Computed values

Calculations on TiTlCsF6 [P3m1, no. 156] (ε_[11-20] = -2%, uniaxial) with PBEsol (remark: doubtful) yield a mean electron effective mass of 6.85 electron masses. With PBE, we obtain for Al2ScLa3O9 [P4/mmm, no. 123] a mean electron effective mass of 0.63 electron masses. Calculations on Zn3Mg4O7 [R3m, no. 160] (at p = 8 GPa) with PBE yield a mean electron effective mass of 0.34 electron masses. With LDA, we obtain for ZnPb3S2Se2 [P3m1, no. 156] a mean electron effective mass of 0.47 electron masses.